Computed values

According to r2SCAN meta-GGA, Hg1 O6 Rh1 Te1 (space group C2/c) has a me* at 9° from the (100) plane normal of 1.6 mₑ, an electron effective mass along b of 4.8 mₑ and an electron mass 9° off the c-axis of 5.2 mₑ.

According to r2SCAN meta-GGA, LaScPd2Sn2 intermetallic (space group P-3m1) has a La 5d contribution to N(EF) in states per eV per La atom of 0.56, a La 4f contribution to N(EF) in states per eV per La atom of 0.067, a Sc 3d contribution to N(EF) in states per eV per Sc atom of 0.38, a Pd 4d contribution to N(EF) in states per eV per Pd atom of 0.17, a Sn 5s contribution to N(EF) in states per eV per Sn atom of 0.011 and a Sn 5p contribution to N(EF) in states per eV per Sn atom of 0.33.

At the r2SCAN meta-GGA level, hafnium chromium phosphide (HfCrP) (space group P-62m) shows an elastic tensor component C11 of 302 GPa, an elastic tensor component C12 of 91.1 GPa, an elastic tensor component C13 of 108 GPa, an elastic tensor component C33 of 280 GPa and an elastic tensor component C44 of 133 GPa.

According to r2SCAN meta-GGA, YCmO4 (space group R-3m) has an imaginary dielectric function ε2 (interband only) at 3 eV of 2.6 and an imaginary dielectric function ε2 (interband only) at 5 eV of 1.9.

According to r2SCAN meta-GGA, Ti5IrPt4 intermetallic (space group P4/mmm) has an average Bader charge of Ti of 1.43 e, an average Bader charge of Ir of -1.56 e and an average Bader charge of Pt of -1.40 e.

According to r2SCAN meta-GGA, VNi4Pt3 (space group I4/mmm) has a normalized volume derivative of the magnetic moment, (V/M)(dM/dV) of 8.96 and a modulus of hydrostatic compression of 224 GPa.

According to r2SCAN meta-GGA, Li2Ba3TaO6 (space group P-3m1) has a number of electrons in occupied 5p states per Ba atom of 5.9, a band center ε_5p − EF of occupied Ba states of -13.67 eV, a number of electrons in occupied 5d states per Ta atom of 2.3, a band center ε_5d − EF of occupied Ta states of -5.70 eV, a number of electrons in occupied 2p states per O atom of 5.2 and a band center ε_2p − EF of occupied O states of -4.27 eV.

At the r2SCAN meta-GGA level, scandium ruthenium germanide (ScRu2Ge2) (space group I4/mmm) shows a number of electrons in occupied 3d states per Sc atom of 1.6, a band center ε_3d − EF of occupied Sc states of -1.96 eV, a number of electrons in occupied 4d states per Ru atom of 7.5, a band center ε_4d − EF of occupied Ru states of -2.28 eV, a number of electrons in occupied 4s states per Ge atom of 1.3 and a band center ε_4s − EF of occupied Ge states of -9.41 eV.

According to r2SCAN meta-GGA, strontium palladium gallium silicide (Sr2Pd3GaSi4) (space group P-4m2) has a real part of the dielectric function at 633 nm of -4.3 and a dielectric loss factor ε″ at 633 nm wavelength of 12.

According to r2SCAN meta-GGA, Sc2Mg3Ag3 intermetallic (space group R3m) has a plasma energy ħω_p of 3.98 eV, an RMS Fermi velocity of 4.15 ×10⁵ m/s, a resistivity–mean free path product (ρλ) of 14.4 ×10⁻¹⁶ Ω m², a minimum plasma frequency of 3.89 eV, a largest principal plasma frequency of 4.15 eV and a best-axis ρλ of 13.2 ×10⁻¹⁶ Ω m².

At the HSE06 hybrid DFT level, Ca3Be6(B3O10)(BO3)2F (space group P63/m) shows a computed band gap Eg of 7.73 eV.

At the r2SCAN+rVV10 shifted to the HSE06 gap level, Cl4 F2 Ga2 Hf1 (space group C2/m) shows a refractive index at 589 nm at 42° to the c axis of 1.84, a b-axis refractive index at 589 nm of 2.03 and an index of refraction at 589 nm along a principal axis tilted 32° from a of 2.15.